{"compound": "substitutional Ti (Si site) at the (110) twin boundary of NiSi in the MnP structure", "system": "1.47 at/nm² of solute", "method": "r2SCAN", "remark": "not checked against measurements", "segregation energy at the most favorable site relative to the corresponding bulk NiSi site, negative if segregating [eV]": -0.95}